Formula; Space group; Case; Theory; Average volume per atom [Å³ per atom]
orthorhombic calcium magnesium fluoride (CaMgF₄); Cmc2₁; under 4 GPa; PET-OMat-S+D3(BJ) (machine-learned potential); 12
orthorhombic silver zinc gallium sulfide (AgZn₂GaS₄); Pmn2₁; -; DFT-PBEsol; 20